Calculated properties

| Formula | Symmetry | Case | Method | Average outward displacement of the defect's nearest neighbors [Å] | Largest atomic shift in the host crystal [Å] |
|---|---|---|---|---|---|
| Nb2CuCS2 | P3m1 | neutral antisite Cu on the S sublattice (Cu_S) (6-fold site), 24-atom simulation cell | r²SCAN | 0.099 | 0.177 |
| In7GaAs6Sb2 | Pm | neutral missing In atom (v_In) (site 2 of 7), 32-atom simulation cell | r²SCAN | -0.391 | 0.475 |
| LiYS2 | I41/amd | neutral antisite Li on the Y sublattice (Li_Y), 32-atom simulation cell | r²SCAN | 0.004 | 0.224 |
| K3CaHP2O8 | C2/m | neutral missing Ca atom (v_Ca), 60-atom simulation cell | r²SCAN | 0.198 | 0.395 |
| Rh3Ga4 | R-3m | neutral Rh vacancy (11-fold site), 28-atom cell | r²SCAN | -0.007 | 0.098 |
| RuPt4Cu2Al | P4/mmm | neutral antisite Ru on the Pt sublattice (Ru_Pt), 32-atom simulation cell | r²SCAN | -0.023 | 0.090 |
| LaCoSb2 | P4/nmm | neutral missing La atom (v_La), 32-atom simulation cell | r²SCAN | -0.010 | 0.133 |
| PtSnS | Pca21 | neutral antisite Sn on the Pt sublattice (Sn_Pt), 24-atom simulation cell | r²SCAN | 0.129 | 0.178 |